Simulation summary

At the r2SCAN meta-GGA level, Gd_Si in β-Si₃N₄ (P6₃/m) shows a distance from the Gd atom to its nearest neighbour, N (charge -3) of 2.14 Å and a displacement of the Gd atom from the lattice site (charge -3) of 0.26 Å.